Task: estimate the PBEsol result for a silicon dopant on an aluminum site (SiAl) in ordered Ga<sub>0.75</sub>Al<sub>0.25</sub>N (P-43m) (1 in 4).
Answer: substitution energy 1.81 eV

Task: estimate the PBE+D3(BJ) result for a mercury dopant on an indium site (HgIn) in ordered In<sub>0.5</sub>Ga<sub>0.5</sub>Te (P-6m2) (1 in 8).
Answer: substitution energy 0.57 eV

Task: estimate the PBEsol result for a fluorine dopant on an oxygen site (FO) (next to 2 Ti) in ordered PbZr<sub>0.5</sub>Ti<sub>0.5</sub>O<sub>3</sub> (Pmm2) (1 in 24).
Answer: substitution energy 0.15 eV

Q: What does r2SCAN give for a mercury dopant on an indium site (HgIn) in InFe<sub>3</sub>O<sub>6</sub> (R3) (1 in 4) (remark: doubtful: it includes the strain energy of another functional's geometry)?
A: The substitution energy is 4.47 eV.

Q: What does SevenNet-l3i5 (machine-learned potential) give for a tantalum dopant on a tungsten site (TaW) in NbWS<sub>3</sub>Se (P3m1) (1 in 4) (remark: doubtful: it includes the strain energy of another functional's geometry)?
A: The substitution energy is -0.70 eV.

Q: What does PET-OMAD-S (machine-learned potential) give for an yttrium dopant on a barium site (YBa) in HgBa<sub>2</sub>CuO<sub>4</sub> (P4/mmm) (1 in 8)?
A: The substitution energy is -1.82 eV.

Task: estimate the RPBE result for a germanium dopant on an aluminum site (GeAl) in GaAlNP (R3m) (1 in 7) (remark: doubtful: it includes the strain energy of another functional's geometry).
Answer: substitution energy 1.25 eV

Task: estimate the SevenNet-l3i5+D3(BJ) (machine-learned potential) result for a zinc dopant on a gallium site (ZnGa) (next to 4 S) in AgGaSeS (P-4) (1 in 8).
Answer: substitution energy 0.51 eV

Q: What does r2SCAN give for a molybdenum dopant on a zirconium site (MoZr) in ordered Hf<sub>0.5</sub>Zr<sub>0.5</sub>N (R-3m) (1 in 7)?
A: The substitution energy is 3.11 eV.

Q: What does SevenNet-0 (machine-learned potential) give for Ti substituting for Y (site 3 of 4) in YInN2 (Imm2) (1 in 8)?
A: The substitution energy is 1.01 eV.

Q: What does MACE-MPA-0 (machine-learned potential) give for a cerium dopant on a lanthanum site (CeLa) (7-fold site) in orthorhombic lanthanum dititanate (Cmc2<sub>1</sub>) (1 in 8)?
A: The substitution energy is 0.29 eV.

Task: estimate the MACE-MPA-0 (machine-learned potential) result for a silicon dopant on a hafnium site (SiHf) (site 1 of 2) in ordered Hf<sub>0.75</sub>Zr<sub>0.25</sub>O<sub>2</sub> (I-42m) (1 in 6).
Answer: substitution energy 2.88 eV

Q: What does MACE-MPA-0 (machine-learned potential) give for Sr substituting for Sc (site 2 of 2) in Sc3Al2N5 (C2/m) (1 in 9)?
A: The substitution energy is 4.57 eV.

Task: estimate the PBEsol result for a phosphorus dopant on an oxygen site (PO) (next to 2 Ti) in Ba<sub>2</sub>TiNbO<sub>6</sub> (Cmmm) (1 in 18).
Answer: substitution energy 5.97 eV

Q: What does PBE give for a nitrogen dopant on an oxygen site (NO) (site 1 of 3) in beta-gallium oxide (C2/m) (1 in 18)?
A: The substitution energy is 4.28 eV.

Task: estimate the SevenNet-0 (machine-learned potential) result for an indium dopant on a molybdenum site (InMo) (next to 6 Te) in ordered MoS<sub>0.5</sub>Te<sub>1.5</sub> (P-3m1) (1 in 12) (remark: doubtful: it includes the strain energy of another functional's geometry).
Answer: substitution energy 1.54 eV